binary-encounter-Bethe (BEB) theory on Hartree-Fock orbitals with an ωB97M-V threshold predicts that gaseous Nb(NEt2) (name: (diethylamido)niobium) (remark: not checked against measurements; Hartree-Fock's electronic state may differ from DFT's) has a Maxwellian EII rate coefficient at kT_e = 2 eV of 2.4e-15 m³/s, a Maxwellian EII rate coefficient at kT_e = 3 eV of 1e-14 m³/s, a Maxwellian EII rate coefficient at kT_e = 5 eV of 4.2e-14 m³/s and a Maxwellian EII rate coefficient at kT_e = 10 eV of 1.6e-13 m³/s.